DFT results

molybdenum thermal ALD on the Mo(110) surface by alternating MoO2Cl2 and (CH3)2NNH2 pulses, doses: 10 Pa for 2 s then 100 Pa for 10 s, with 5 s purges | a mean-field microkinetic model on rev-vdW-DF2 (worse than guessing on published processes) (remark: this model missed its lab check; saturation is unsure, as dense layers rebuild the surface; no growth of Mo; that may be false, as this functional puts deposition too far uphill; not yet steady) | net Mo growth per cycle (100 °C): 0.00 atoms/nm²
thermal ALD of Mo3Si on Si-terminated Mo3Si(110) from Mo((CH3)3CN)2(N(CH3)2)2, then Si2Cl6, then H2, doses: 10 Pa for 2 s then 100 Pa for 10 s then 100 Pa for 10 s, with 5 s purges | a mean-field microkinetic model on optB88-vdW//rev-vdW-DF2 (worse than guessing on published processes) (remark: this model missed its lab check; growth from the precursor alone may be false; the model has no sink for the precursor's carbon, so any that stays limits growth; saturation is unsure, as dense layers rebuild the surface; unlimited, CVD-like growth from an endless supply of gas, off the film's composition, with solid C favoured; the precursor alone deposits more if its residues can form a compound) | net Mo growth per cycle (400 °C): 23 atoms/nm² | net Si growth per cycle (400 °C): 2.7 atoms/nm²
thermal ALD of MoSi2 on Si-terminated tetragonal MoSi2(112) using MoCl5 and then SiH2I2, doses: 10 Pa for 2 s then 100 Pa for 10 s, with 5 s purges | a mean-field microkinetic model on RPBE//rev-vdW-DF2 (worse than guessing on published processes) (remark: this model missed its lab check; some by-products' volatility is assumed; saturation is unsure, as dense layers rebuild the surface; etching; that may be false, as this functional puts deposition too far uphill; the amount may depend on the film's assumed reach) | net Mo growth per cycle (300 °C): -5.0 atoms/nm² | net Si growth per cycle (300 °C): -10 atoms/nm² | net Mo growth per cycle (400 °C): -5.0 atoms/nm² | net Si growth per cycle (400 °C): -10 atoms/nm²